{"compound": "galena (PbS)", "system": "starting from the Pmmn structure", "method": "DFT-PBE", "formation enthalpy [eV/atom]": -0.64, "expt.": "formation enthalpy = -100.4 kJ/mol (298 K)"}
{"compound": "PdCoB", "space_group": "#69", "method": "PET-OMat-S (machine-learned potential)", "frequency of the lowest Γ-point optical mode (negative values denote imaginary frequencies) [cm⁻¹]": -170.4}
{"compound": "SnWO5", "space_group": "Pmn21", "method": "PET-OMat-S (machine-learned potential)", "remark": "doubtful", "cell volume per atom [Å³ per atom]": 14.6}
{"compound": "TiNbO4", "space_group": "R-3m", "method": "MACE-MPA-0 (machine-learned potential)", "formation enthalpy [eV/atom]": -2.69}
{"compound": "PtNiAsI", "space_group": "#156", "system": "P = 8 GPa", "method": "RPBE", "average DOS within approximately ±0.2 eV of the Fermi level [states/eV per atom]": 0.465, "average Fermi velocity [10⁵ m/s]": 4.358}
{"compound": "PbInCo₃S₂", "space_group": "#166", "method": "DFT-HSE06", "remark": "doubtful: the step to a band edge, which was taken from another method's bands, may not hold here", "calculated E_gap [eV]": 0.61}
{"compound": "Sn₂Ag₃Ni₃", "space_group": "#6", "method": "DFT-PBEsol", "cell volume per atom [Å³ per atom]": 15.4}
{"compound": "ordered Mg₀.₂₅Cd₀.₅Zn₀.₂₅O", "space_group": "#156", "system": "(112̄0) biaxial strain, ε = -1.5%", "method": "DFT (LDA)", "calculated direct band gap [eV]": 0.282}
{"compound": "ordered Na₀.₅Li₂.₅P", "space_group": "#156", "system": "(0001) biaxial strain, ε = +2%", "method": "PET-OMAD-S (machine-learned potential)", "energy relative to the unstrained structure [meV per atom]": 3.523, "average in-plane stress (tensile positive) [GPa]": 1.724}
{"compound": "BiSbBr₆", "system": "ultrathin sheet", "method": "WC", "formation enthalpy [eV/atom]": -0.89}
{"compound": "Nb₂Ta₂HfN₅", "space_group": "#107", "method": "SevenNet-l3i5 (machine-learned potential)", "cell volume per atom [Å³ per atom]": 11.2}
{"compound": "Pt₂LaKSb₂", "space_group": "#25", "method": "vdW-DF-cx", "average DOS within approximately ±0.2 eV of the Fermi level [states/eV per atom]": 0.558}
{"compound": "Cr₃Hf₂N₅", "space_group": "#139", "method": "PET-OMat-S (machine-learned potential)", "remark": "not the ground state", "Voigt–Reuss–Hill shear modulus [GPa]": 116.5, "Young's modulus E in the Hill approximation [GPa]": 292.7, "elastic stiffness coefficient c11 [GPa]": 374.7, "elastic stiffness coefficient c12 [GPa]": 118.9, "elastic stiffness coefficient c13 [GPa]": 100.2, "elastic stiffness coefficient c33 [GPa]": 416.7}
{"compound": "Co₉LuMg₂", "space_group": "#194", "method": "DFT-PBE", "formation enthalpy [eV/atom]": -0.08}
{"compound": "ordered Hf₀.₂₅Zr₀.₇₅O₂", "space_group": "#115", "system": "-3% [110] uniaxial strain, lateral dimensions fixed", "method": "GW (G0W0@PBE)", "calculated E_gap [eV]": 5.69}
{"compound": "VCu₇As₄", "space_group": "#15", "method": "DFT-PBE", "largest single-site spin moment (m_max) [Bohr magnetons]": 0.000}